DFT results

Q: What does r2SCAN give for La2Ni9In (Cmmm)?
A: The Curie point T_c is 136 K, the magnetic transition temperature from mean-field theory (MFT) is 191 K and the paramagnetic Curie temperature θ_p is 190 K.

Q: What does r2SCAN give for Y3AuO6 (P-1)?
A: The V_zz(Au) is 12.2 ×10²¹ V/m², the Au quadrupolar asymmetry parameter η_Q is 0.56, the Au quadrupolar coupling constant C_Q (absolute value) is 162 MHz and the highest zero-field quadrupole resonance frequency of the Au nuclei is 85.1 MHz.

Task: estimate the r²SCAN with spin–orbit coupling result for Ba2PdIrO6 (I4/m).
Answer: orbital moment μ_L of Ir for spins parallel to the c axis -0.010 μ_B and m_orb(Ir) for M ∥ [1 0.17 0] -0.024 μ_B

Q: What does r²SCAN+rVV10 and r²SCAN give for MgSnSb2 (I-42d)?
A: The hole polaron effective mass is 0.28 m0.

Q: What does r²SCAN+rVV10 give for cubic ZrIr3(100) grown on pyrochlore lanthanum stannate (100) (remark: this method failed a lab check: work of separation)?
A: The work of separation is 2.32 J/m2.

Q: What does r²SCAN with spin–orbit coupling give for Sr2Ni17 (R-3m)?
A: The MAE/V is 0.73 MJ/m³, the magnetic anisotropy energy (MAE) is 0.065 meV per magnetic atom, the magnetocrystalline anisotropy field μ₀H_A is 3.7 T, the κ (magnetic hardness) is 1.92 and the theoretical limit of the magnetic energy product (BH)_max is 49 kJ/m³.

Task: estimate the r²SCAN+U result for TiNbO4 (I-4m2).
Answer: saturation magnetization 0.13 T and spin polarization P at the Fermi energy 69 %

Q: What does r²SCAN with spin–orbit coupling give for Ag2InAlO4 (P-3m1) (remark: The undoped crystal's own electrons and holes change the coefficient by 10 μV/K or more up to 10¹⁸ per cm³ at 900 K, and the second set's often at heavier doping and lower temperature too. Those values hang on the gap, and on giving electrons and holes the same relaxation time. r2SCAN usually makes a gap too narrow. HSE06 gives these bands a gap of 2.03 eV)?
A: The intrinsic carrier concentration at 600 K is 3.4e+15 per cm³.

Task: estimate the r2SCAN result for V2NiRh5 (I4/mmm).
Answer: spin-wave stiffness constant D 514 meV Å² and exchange stiffness constant A_ex 1.5 pJ/m

Task: estimate the r²SCAN with spin–orbit coupling result for AgCrHfS4 (Cm).
Answer: orbital moment μ_L of Cr for b-axis magnetisation -0.019 μ_B and m_orb(Cr) for M ∥ [1 0 0.28] -0.019 μ_B

Q: What does r²SCAN with spin–orbit coupling give for Sr2V(BO3)2 (R-3m)?
A: The m_orb(V) for M ∥ [0.50 1 −0.08] is -0.025 μ_B.

Q: What does r2SCAN give for Y3IrAu2In3 (P-62m)?
A: The V_zz(Au) is 27.1 ×10²¹ V/m², the Au quadrupolar asymmetry parameter η_Q is 0.00, the Au quadrupolar coupling constant C_Q (absolute value) is 358 MHz and the highest zero-field quadrupole resonance frequency of the Au nuclei is 179 MHz.

Task: estimate the r²SCAN+rVV10 result for SiTeSe (C2/m).
Answer: visible light transmittance of a 10 nm film 72 %

Q: What does r²SCAN+rVV10 give for Au-197 Moessbauer spectrometry of RbAuP (Cmce)?
A: The QS(Au) is -7.58 mm/s, the V_zz(Au) is -70.3 ×10²¹ V/m² and the Au quadrupolar asymmetry parameter η_Q is 0.31.

Q: What does r²SCAN with HSE06 band edges give for a native H interstitial (H_{i}) in MgMoO4·H2O (P-1)?
A: The (0/-) level relative to the valence band maximum is 4.42 eV and the (0/-) level's depth below the conduction band minimum is 1.28 eV.

Q: What does r2SCAN give for Ir-193 Moessbauer spectrometry of CaLaIr2Ga (Imm2)?
A: The QS(Ir) is -6.30 mm/s, the V_zz(Ir) is -38.2 ×10²¹ V/m² and the Ir quadrupolar asymmetry parameter η_Q is 0.66.